clean Mo(110) surface, reaction SiMe3Cl → C3H8ClSi* + H* (by C-H scission; SiMe3Cl = chlorotrimethylsilane), 1.12 nm² cell / RPBE//r2SCAN+rVV10 (remark: not checked against measurements) / ΔE, separated reactants → adsorbed products, annealed surface -0.10 eV
surface decomposition of Ru(CO)* to Ru* + CO* over Ru(10-11) / rev-vdW-DF2 (remark: this method puts whole depositions too far uphill) / ΔE of reaction with adsorbates at infinite separation -0.08 eV